Compound, Space group, Case, Method, Result
MgTl2CdF6, P4/mmm, at 12 GPa, r²SCAN, atomic volume 13.7 Å^3/atom
SnGeBi4Se8, R3m, -, r²SCAN-L, calculated minimum vertical band gap 1.052 eV